DFT results

ordered Hf0.5Zr0.5Rh2 (space group No. 216); DFT (PBEsol); density of states N(E) averaged over approximately E_F ± 0.2 eV: 1.015 states/eV per atom
LaBr2 (space group No. 160), (0001) in-plane biaxial strain of +2.4%, no out-of-plane cell relaxation; rVV10 (remark: doubtful: the average over energy may be far from the value at the Fermi level itself, and can even change the other way); density of states N(E) averaged over approximately E_F ± 0.2 eV: 1.573 states/eV per atom
AgPtLa2 (space group No. 123); hybrid DFT (HSE06); density of states N(E) averaged over approximately E_F ± 0.2 eV: 0.868 states/eV per atom; average Fermi velocity: 5.131 10⁵ m/s
L12 Ti3Al (space group Pm-3m); DFT (LDA); density of states N(E) averaged over approximately E_F ± 0.2 eV: 0.892 states/eV per atom; average Fermi velocity: 2.476 10⁵ m/s; energy per atom referenced to the P63/mmc structure: 9.33 meV atom⁻¹
Hf4ZnGeC2 (space group P-6m2), on the lattice of Hf4AuGeC2; DFT (LDA) (remark: doubtful: the average over energy may be far from the value at the Fermi level itself, and can even change the other way); density of states N(E) averaged over approximately E_F ± 0.2 eV: 0.468 states/eV per atom
Cu4RhSc (space group No. 216); hybrid DFT (HSE06); density of states N(E) averaged over approximately E_F ± 0.2 eV: 0.508 states/eV per atom
TiSc2GeN (space group No. 123); DFT (r2SCAN) (remark: doubtful: a missing or small moment may come from starting with too little spin, or none); density of states N(E) averaged over approximately E_F ± 0.2 eV: 0.841 states/eV per atom
AlSc2SiGe (space group No. 44); DFT (r2SCAN); density of states N(E) averaged over approximately E_F ± 0.2 eV: 0.463 states/eV per atom
LuLa4 (space group No. 166), at 2 gigapascals; DFT (PBEsol); density of states N(E) averaged over approximately E_F ± 0.2 eV: 1.659 states/eV per atom
AgAl (space group Amm2); DFT (LDA); density of states N(E) averaged over approximately E_F ± 0.2 eV: 0.246 states/eV per atom
Au5Mn (space group No. 189), shear strain of +2.25% between the [0001] and [1-100] directions; hybrid DFT (HSE06); density of states N(E) averaged over approximately E_F ± 0.2 eV: 0.262 states/eV per atom; DOS spin polarization near E_F: -12.01 %; maximum local spin moment: 4.613 Bohr magnetons; ΔE vs. the undeformed cell: 0.586 meV atom⁻¹; shear stress σ_s: 0.463 GPa
Ti4SbN2S (space group No. 187); BEEF-vdW; density of states N(E) averaged over approximately E_F ± 0.2 eV: 0.544 states/eV per atom
Co3Ag2Sn (space group C2/m); DFT (PBEsol); density of states N(E) averaged over approximately E_F ± 0.2 eV: 0.869 states/eV per atom; DOS spin polarization near E_F: -59.75 %; arithmetic mean of the Voigt and Reuss shear moduli: 38.41 GPa; aggregate Young's modulus Y (VRH): 105.5 GPa; maximum local spin moment: 1.820 Bohr magnetons; Voigt-Reuss-Hill Poisson ratio ν_VRH: 0.373
Sn2Au2Ba (space group No. 11); optB86b-vdW (remark: doubtful); density of states N(E) averaged over approximately E_F ± 0.2 eV: 0.487 states/eV per atom
ZnV2N (space group No. 166); r2SCAN+D3(BJ)-ATM; density of states N(E) averaged over approximately E_F ± 0.2 eV: 0.580 states/eV per atom; average Fermi velocity: 3.280 10⁵ m/s
Hf2PdCu (space group P4/mmm); rMS-RPBEl; density of states N(E) averaged over approximately E_F ± 0.2 eV: 0.866 states/eV per atom; average Fermi velocity: 3.477 10⁵ m/s
Cd2OTe (space group I-42d), +3% biaxial strain in the (001) plane; DFT (LDA); density of states N(E) averaged over approximately E_F ± 0.2 eV: 0.174 states/eV per atom
C49 TiSi2 (space group Cmcm); r2SCAN-L; density of states N(E) averaged over approximately E_F ± 0.2 eV: 0.260 states/eV per atom
HfPt2In (space group P4/mmm); LDA+SOC; density of states N(E) averaged over approximately E_F ± 0.2 eV: 0.489 states/eV per atom; average Fermi velocity: 4.954 10⁵ m/s
Nb2Ru (space group P4/mmm); DFT (LDA); density of states N(E) averaged over approximately E_F ± 0.2 eV: 0.891 states/eV per atom
ZrAu2 (space group I4/mmm); DFT (r2SCAN); density of states N(E) averaged over approximately E_F ± 0.2 eV: 0.548 states/eV per atom; average Fermi velocity: 2.602 10⁵ m/s
InCuHf (space group No. 186); mBEEF; density of states N(E) averaged over approximately E_F ± 0.2 eV: 0.240 states/eV per atom
TiW2B2 (space group No. 127); DFT (PBEsol); density of states N(E) averaged over approximately E_F ± 0.2 eV: 0.220 states/eV per atom; arithmetic mean of the Voigt and Reuss shear moduli: 220.9 GPa; aggregate Young's modulus Y (VRH): 534.9 GPa; C11: 610.3 GPa; C12: 130.3 GPa; C13: 176.9 GPa
Zr3MgN (space group No. 47), biaxially strained by -3.6% in the (100) plane; WC; density of states N(E) averaged over approximately E_F ± 0.2 eV: 0.545 states/eV per atom